DFT results

| Formula | Symmetry | Functional | Remark | Result |
|---|---|---|---|---|
| CaYNi₂ | R3m | r²SCAN+rVV10 | - | reflectance trough wavelength 540 nm; reflectance at the dip 46 % |
| Na₄La₃BiS₈ | R-3m | r²SCAN+rVV10 | - | electron band mass 0.68 m₀ |
| YScPd₄Zn₂ | R-3m | DFT-r2SCAN | metallic, and in good metals electrons carry most of the heat | bulk-to-shear modulus ratio 4.71; P-wave velocity VP 3.98 km/s; transverse acoustic velocity 1.62 km/s; vm 1.83 km/s; Debye temp. 212 K; lower limit of lattice thermal conductivity 0.61 W/(m·K) |
| Pd₄AgBi | C2/m | DFT-r2SCAN | - | silver electric field gradient (Vzz) 7.31 ×10²¹ V/m²; EFG asymmetry parameter η at the Ag site 0.34; bismuth electric field gradient (Vzz) 18.1 ×10²¹ V/m²; EFG asymmetry parameter η at the Bi site 0.37; modulus of the bismuth nuclear quadrupole coupling e²Qq/h 185 MHz; highest zero-field quadrupole resonance frequency of the Bi nuclei 30.4 MHz |